r²SCAN+rVV10 gives rhombohedral BaCaGaRh (No. 160) an average QTAIM atomic volume of Ba of 39.8 Å^3, an average QTAIM atomic volume of Ca of 30.2 Å^3, an average QTAIM atomic volume of Rh of 34.2 Å^3 and an average QTAIM atomic volume of Ga of 23.8 Å^3.

r²SCAN+U predicts that Rb2GaNp3O12 (C2/m) has an average QTAIM atomic volume of Rb of 31.0 Å^3, an average QTAIM atomic volume of Ga of 6.9 Å^3, an average QTAIM atomic volume of Np of 13.8 Å^3 and an average QTAIM atomic volume of O of 16.1 Å^3.

r²SCAN+rVV10 gives Sn7F16 (C2/c) an average QTAIM atomic volume of Sn of 20.7 Å^3 and an average QTAIM atomic volume of F of 14.7 Å^3.

r2SCAN gives tetragonal Ga2Th3 (No. 127) an average QTAIM atomic volume of Th of 28.8 Å^3 and an average QTAIM atomic volume of Ga of 24.9 Å^3.

r²SCAN+rVV10 gives triclinic C17H14O6 (No. 2) an average QTAIM atomic volume of C of 9.3 Å^3, an average QTAIM atomic volume of H of 5.6 Å^3 and an average QTAIM atomic volume of O of 15.0 Å^3.

r2SCAN gives tetragonal Fe4GaTi5 (No. 123) an average QTAIM atomic volume of Ti of 10.4 Å^3, an average QTAIM atomic volume of Fe of 17.1 Å^3 and an average QTAIM atomic volume of Ga of 19.0 Å^3.

r2SCAN gives hexagonal Ni2RhSc3Sn3 (No. 189) an average QTAIM atomic volume of Sc of 11.4 Å^3, an average QTAIM atomic volume of Ni of 19.7 Å^3, an average QTAIM atomic volume of Rh of 20.1 Å^3 and an average QTAIM atomic volume of Sn of 22.9 Å^3.

r²SCAN+rVV10 gives cubic IK (No. 221) an average QTAIM atomic volume of K of 22.9 Å^3 and an average QTAIM atomic volume of I of 53.3 Å^3.

r2SCAN gives trigonal Cu7Si2 (No. 164) an average QTAIM atomic volume of Cu of 11.2 Å^3 and an average QTAIM atomic volume of Si of 13.3 Å^3.

r2SCAN gives rhombohedral Ni3RuSc2 (No. 166) an average QTAIM atomic volume of Sc of 10.7 Å^3, an average QTAIM atomic volume of Ni of 14.4 Å^3 and an average QTAIM atomic volume of Ru of 19.7 Å^3.

r2SCAN predicts that trigonal CrO6PoSc (No. 163) has an average QTAIM atomic volume of Sc of 8.8 Å^3, an average QTAIM atomic volume of Cr of 7.0 Å^3, an average QTAIM atomic volume of Po of 12.8 Å^3 and an average QTAIM atomic volume of O of 12.9 Å^3.

r²SCAN+U predicts that orthorhombic Cr2GaO7Sr2Y (No. 46) has an average QTAIM atomic volume of Sr of 16.6 Å^3, an average QTAIM atomic volume of Y of 12.2 Å^3, an average QTAIM atomic volume of Ga of 9.7 Å^3, an average QTAIM atomic volume of Cr of 10.4 Å^3 and an average QTAIM atomic volume of O of 13.9 Å^3.